Simulation summary

formula  symmetry  functional  volume [Å³/atom]
cubic LaCu₅  F4̄3m  HSE06  15.8